{"compound": "a-InGaZnO4 cooled at a rate of 270 × 10¹² K/s", "system": "Ga atom (bonded to 4 O; 3.98 Å from the defect) at an O vacancy (charge +2; the missing O was bonded to 1 In, 1 Ga and 2 Zn; nearest metals In at 2.2 Å, Ga at 2.4 Å, Zn at 2.4 Å, Zn at 2.5 Å and In at 3.6 Å)", "method": "HSE06 on r²SCAN geometries", "remark": "such values missed their lab check; a learned potential made the glass", "⁷¹Ga quadrupolar coupling constant C_Q [MHz]": 4.9}